Cs2PtCl3F (Amm2, No. 38) / r²SCAN+rVV10 / distance to the next valence band: 0.02 eV
tetragonal Ru2Si3 / r²SCAN / distance to the next valence band: 0.68 eV
ordered Rb0.5K1.5TeO3 (P-3, No. 147) / r²SCAN / distance to the next valence band: 0.21 eV
SrSb2S4 (Cmcm, No. 63) / r²SCAN+rVV10 / distance to the next valence band: 0.20 eV
Na2Ca3HfO6 (C2/m, No. 12) / r²SCAN / distance to the next valence band: 0.00 eV
Sr2Pa2O5Se2 (I4/mmm, No. 139) / r²SCAN / distance to the next valence band: 0.00 eV
TlCaCl3 (Cmcm, No. 63) / r²SCAN+rVV10 / distance to the next valence band: 0.26 eV
LiTlZrCl6 (P-31c) / r²SCAN+rVV10 / distance to the next valence band: 0.51 eV
Li3CaVN3 (R-3) / r²SCAN / distance to the next valence band: 0.12 eV
CaIn2S4 (Cccm, No. 66) / r²SCAN / distance to the next valence band: 0.00 eV
C12H12N4S2 (P2_1/c, No. 14) / r²SCAN+rVV10 / distance to the next valence band: 0.00 eV
Li6TeO6 (R-3) / r²SCAN / distance to the next valence band: 0.03 eV
NaAgTiCl6 (P312, No. 149) / r²SCAN+rVV10 / distance to the next valence band: 0.00 eV
Rb2SrCdP2 (Pmc21) / r²SCAN+rVV10 / distance to the next valence band: 0.00 eV
BaLaSe2F (P4/nmm, No. 129) / r²SCAN+rVV10 / distance to the next valence band: 0.00 eV
AlSe (R-3m, No. 166) / r²SCAN+rVV10 / distance to the next valence band: 1.49 eV